First-principles data

compound  symmetry  case  theory  result
Sc2GaAlO6  R3  Pb(Sc) center (site 1 of 2), 1 in every 8 substituted  AM05  theoretical largest E_g near the Fermi energy 1.888 eV; theoretical energy gap between occupied and unoccupied states 0.113 eV
Al2NP  R3m  Se substituting for P, 1 in 7  DFT (PBEsol)  length of lattice vector a 3.452 Å; lattice parameter c 17.51 Å; ⟨d_NN⟩ (dopant site, 4-fold coordination) 2.393 Å; volumetric strain based on volume per atom 0.581 %
ordered HgS0.5Te0.5 (11-20)  R3m  film thickness 6.5 Å  PBE+D3  electron affinity 4.27 eV
CoPt2Ni (110)  Pmmm  film thickness 4.4 Å  DFT (PBE)  average nearest-neighbor distance 2.565 Å; film thickness t from the outermost nuclear positions 2.200 Å; minimum interatomic distance 2.523 Å
Li2TaNbO6 (010)  Amm2  film thickness 6.6 Å  DFT (PBE)  electron affinity 3.68 eV
Hf2GeSiO8  I-4  neutral Hf vacancy (site 2 of 2), 24-atom cell  DFT (PBE)  total spin moment per cell 3.999 μB; highest spin moment of any atom 0.608 μB
YP  Fm-3m  (001) surface, 16.8 Å film  DFT-LDA  electron work function 4.39 eV
HgReO3  Pm-3m  -  DFT (PBE)  volume 12.3 Å³ per atom